DFT-r2SCAN run on tetragonal Ni9N (space group #123) finished: D_calc = 8.73 g/cc, formation energy ΔE_cp relative to the most competing phases = 66 meV/atom, crystal binding energy relative to isolated atoms = 4.60 eV per atom, electronic density of states at the Fermi level N(E_F) = 1.21 per eV per atom
r2SCAN+rVV10 run on orthorhombic Mn7As3 (space group #63) finished: D_calc = 6.79 g/cc, formation energy ΔE_cp relative to the most competing phases = 1 meV/atom, crystal binding energy relative to isolated atoms = 3.69 eV per atom, electronic density of states at the Fermi level N(E_F) = 0.43 per eV per atom
DFT-r2SCAN run on orthorhombic Rh7V3O20 (space group #65) finished: D_calc = 6.49 g/cc, crystal binding energy relative to isolated atoms = 5.11 eV per atom, electronic density of states at the Fermi level N(E_F) = 0.31 per eV per atom
DFT-r2SCAN run on ZnGeP2 (space group P-4m2) finished: D_calc = 4.17 g/cc, formation energy ΔE_cp relative to the most competing phases = 27 meV/atom, crystal binding energy relative to isolated atoms = 3.29 eV per atom [experimental value: ZnGeP2 (chalcopyrite, I-42d): density 4.17 g/cm³]
DFT-r2SCAN run on hexagonal Re2FeB (space group #194) finished: D_calc = 15.02 g/cc, formation energy ΔE_cp relative to the most competing phases = 192 meV/atom, crystal binding energy relative to isolated atoms = 6.50 eV per atom, electronic density of states at the Fermi level N(E_F) = 0.48 per eV per atom
DFT-r2SCAN run on monoclinic Ba2In2SnN4 (space group #11) finished: D_calc = 5.71 g/cc, formation energy ΔE_cp relative to the most competing phases = 74 meV/atom, crystal binding energy relative to isolated atoms = 3.90 eV per atom, electronic density of states at the Fermi level N(E_F) = 0.26 per eV per atom
DFT-r2SCAN run on tetragonal CaScSbS (space group #129) finished: D_calc = 4.08 g/cc, formation energy ΔE_cp relative to the most competing phases = 46 meV/atom, crystal binding energy relative to isolated atoms = 4.64 eV per atom, electronic density of states at the Fermi level N(E_F) = 0.07 per eV per atom
DFT-r2SCAN run on orthorhombic MnHf2TaN5 (space group #63) finished: D_calc = 10.90 g/cc, formation energy ΔE_cp relative to the most competing phases = 129 meV/atom, crystal binding energy relative to isolated atoms = 6.64 eV per atom, electronic density of states at the Fermi level N(E_F) = 0.28 per eV per atom
r2SCAN+U run on ZnCrF4 (space group P-1) finished: D_calc = 4.36 g/cc, formation energy ΔE_cp relative to the most competing phases = 36 meV/atom
DFT-r2SCAN run on orthorhombic CaZnSn2 (space group #63) finished: D_calc = 5.77 g/cc, formation energy ΔE_cp relative to the most competing phases = 160 meV/atom, crystal binding energy relative to isolated atoms = 2.80 eV per atom, electronic density of states at the Fermi level N(E_F) = 0.49 per eV per atom
DFT-r2SCAN run on orthorhombic ordered Sc0.75Ga0.25N (space group #31) finished: D_calc = 4.72 g/cc, formation energy ΔE_cp relative to the most competing phases = 48 meV/atom, crystal binding energy relative to isolated atoms = 6.01 eV per atom
DFT-r2SCAN run on rhombohedral Co8Ni5 (space group #166) finished: D_calc = 8.99 g/cc, formation energy ΔE_cp relative to the most competing phases = 48 meV/atom, crystal binding energy relative to isolated atoms = 4.67 eV per atom, electronic density of states at the Fermi level N(E_F) = 0.56 per eV per atom